Simulation summary

With LDA, we obtain for Fe6In2B (P-62m) a volume of 12 Å³ per atom.

Calculations on the (10$\bar{1}$0) face of Al$_{4}$GaFe$_{7}$ (P$\bar{3}$m1, #164) (t$_{film}$ = 7.0 Å) with HSE (remark: doubtful: the cells may differ in a second way, such as a distortion that only some of them made, so their differences needn't come from the stated change) yield a magnetic moment of 1.6 μB per atom.

With optB86b-vdW, we obtain for a V$_\text{Y}^{×}$ center (next to 2 C and 1 N) in Y$_{8}$C$_{3}$N (R$\bar{3}$m, #166) (24-site supercell, all Δμ = 0 relative to the elemental phases) (remark: doubtful: it includes the strain energy of another functional's geometry) a formation energy of 3.4 eV.

Calculations on the (110) face of zircon-type VScO$_{4}$ (I4$_{1}$/amd, #141) (t$_{film}$ = 7.2 Å) with PET-OMat-S (machine-learned potential) yield a surface energy of 0.7 J/m².

Calculations on the (11$\bar{2}$0) face of ZnAg$_{4}$Mg$_{2}$Ba (R$\bar{3}$m, #166) (t$_{film}$ = 11.5 Å) with GGA-PBEsol yield a work function of 3.5 eV.

With HSEsol, we obtain for a two-dimensional structure of H$_{3}$OBr (R3m, #160) (N = 2 layers) (remark: doubtful) an electron affinity of 2.7 eV.

Calculations on a V$_\text{Pt}^{×}$ center (site 2 of 4) in ZnPt$_{9}$Ti$_{2}$ (P4/mmm, #123) (24-site supercell, all Δμ = 0 relative to the elemental phases) with r²SCAN yield a formation energy of 2.0 eV.

With GGA-PBEsol, we obtain for the (010) surface of ScAu5 (C2/m) (4.1 Å film) a work function of 4.8 eV.

Calculations on the (110) face of quaternary Heusler CoFeCrGe (F$\bar{4}$3m, #216) (t$_{film}$ = 8.0 Å) with BEEF-vdW (remark: doubtful) yield a work function of 4.8 eV.

With GGA-PBEsol, we obtain for Ba$_{4}$Si$_{2}$Te$_{7}$S (Pm, #6) an electron effective mass of 0.47 electron masses.

With rVV10, we obtain for Ta$_{2}$Te$_{2}$Se (C2/m, #12) a formation energy of -0.4 eV per atom.

Calculations on a neutral Nb-on-Ca antisite in Ca2CrNbO6 (P21/c) (40-atom cell) with HISS (remark: not the ground state) yield a calculated widest gap near the Fermi level of 2.192 eV, a calculated gap between filled and empty levels of 1.750 eV, a net spin moment of the cell of 13 μB and a largest spin moment on one atom of 2.596 μB.

With GGA-PBEsol, we obtain for the (110) face of Pd$_{5}$Hf$_{3}$ (P4/mmm, #123) (t$_{film}$ = 4.8 Å) a work function of 4.2 eV.

Calculations on Sr2ScNbO6 (P21/c) with r²SCAN yield a calculated widest gap near the Fermi level of 3.541 eV and a calculated gap between filled and empty levels of 3.541 eV.

With r2SCAN+D4, we obtain for a V$_\text{Yb}^{×}$ center in HgYb (Pm$\bar{3}$m, #221) (32-atom supercell, Yb-rich conditions) (remark: doubtful: it includes the strain energy of another functional's geometry) a formation energy of 2.3 eV.

Calculations on a Li$_\text{Pd}$ center in CuPd$_{3}$Ba$_{8}$ (R$\bar{3}$m, #166) (1-in-6 replacement) with r²SCAN yield a density of states within about 0.4 eV of the Fermi level of 0.862 states/eV per atom.

Calculations on Ni$_{10}$Si$_{2}$Se$_{3}$S (Amm2, #38) with SevenNet-0 (machine-learned potential) (remark: doubtful: it includes the strain energy of another functional's geometry) yield an energy of mixing from Ni5SiSe2 and Ni5SiS2 in the I4/mmm structure of 3.481 meV/atom.

With r²SCAN, we obtain for a Ga$_\text{Zn}$ center (site 1 of 4) in Zn$_{8}$MoTa$_{3}$ (P3m1, #156) (1-in-24 replacement) a substitution energy of -0.4 eV.

With PET-MAD-S 1.6 (machine-learned potential), we obtain for Na$_{6}$AsPS$_{8}$ (Pm, #6) a shear modulus (Hill average) of 5.14 GPa, a Young's modulus (Hill average) of 14.47 GPa, a highest zone-centre vibration of the computed cell of 537.7 cm⁻¹, a Poisson's ratio (Hill average) of 0.408, a longitudinal speed of sound in a polycrystal of 4.094 km/s and a transverse speed of sound in a polycrystal of 1.614 km/s.

Calculations on a La$_\text{Ti}$ center in L12 Pt$_{3}$Ti (Pm$\bar{3}$m, #221) (1-in-8 replacement) with BEEF-vdW yield a density of states within about 0.4 eV of the Fermi level of 0.565 states/eV per atom.

With HSE, we obtain for the (101) face of Ga$_{4}$V$_{2}$Zr (I4/mmm, #139) (t$_{film}$ = 4.0 Å) a work function of 4.6 eV.

Calculations on a neutral Sn interstitial in Sn3Ge3Si8 (P1) (42-atom cell) with vdW-DF-cx yield a density of states within about 0.4 eV of the Fermi level of 0.124 states/eV per atom.

Calculations on the (101) face of CoFe$_{6}$ (I4/mmm, #139) (t$_{film}$ = 8.3 Å) with EAM (force field) yield a surface energy of 1.8 J/m².

Calculations on Ga substituting for Pt (next to 8 Ni and 4 Pt) in Co2Pt5Ni5 (C2/m) (1 in 15) with r²SCAN yield a density of states within about 0.4 eV of the Fermi level of 0.910 states/eV per atom, a spin polarisation near the Fermi level of -60.95 %, a net spin moment of the cell of 28.75 μB and a largest spin moment on one atom of 2.153 μB.

With HSE, we obtain for Cu$_{2}$NaH$_{2}$Se$_{2}$O$_{10}$ (C2/m, #12) (remark: doubtful) a calculated widest gap near the Fermi level of 1.678 eV.

Calculations on Al$_{6}$Ti$_{12}$CN$_{5}$ (P$\bar{3}$1m, #162) with rMS-RPBEl yield a volume of 13 Å³ per atom.

Calculations on SnZr$_{2}$ (Pnma, #62) with GGA-PBEsol yield an elastic Debye temperature of 313.9 K.

Calculations on a H$_\text{i}^{×}$ center in hcp Cd (36 atoms per supercell) with GGA-PBEsol (remark: doubtful: it relaxed to a cell whose proportions differ from the given one's by over 8%) yield a density of states within about 0.4 eV of the Fermi level of 0.352 states/eV per atom.

Calculations on Ga$_{7}$InAsP$_{7}$ (Pm, #6) (intermediate pair configuration) with GFN1-xTB (tight binding) (remark: doubtful: the cells may differ in a second way, such as a distortion that only some of them made, so their differences needn't come from the stated change) yield an interaction energy of the pair (negative for attraction) of 0.030 eV.

Calculations on Sn$_{3}$InAg (C2/m, #12) with r²SCAN yield a shortest distance between two atoms of 2.956 Å.

Calculations on a Te$_\text{Mg}$ center (4-fold site) in majindeite (Mo$_{3}$Mg$_{2}$O$_{8}$) (1-in-4 replacement) with GGA-PBEsol (remark: doubtful: this method may have relaxed the cell to another structure than the given one) yield a calculated widest gap near the Fermi level of 0.518 eV and a calculated gap between filled and empty levels of 0.000 eV.

With HSE, we obtain for Zn$_{3}$HgS$_{3}$Se (P3m1, #156) a calculated widest gap near the Fermi level of 1.411 eV and a calculated gap between filled and empty levels of 1.411 eV.